WMo₂S₅Se [P3m1, #156] by HISS => computed band gap Eg 0.93 eV
Sn₂Ta₂O₇ [C2/m, #12] by r²SCAN => computed band gap Eg 2.12 eV
ScTaO2 [R3m] by LDA => computed band gap Eg 0.00 eV
La2RuLi3 [R-3m] by r²SCAN => computed band gap Eg 0.00 eV